At the r2SCAN+rVV10 level, C18H12O14Yb2 in P-1, No. 2 shows a sizes of spin moments (with spin-orbit coupling, Yb) of 0.86 μB.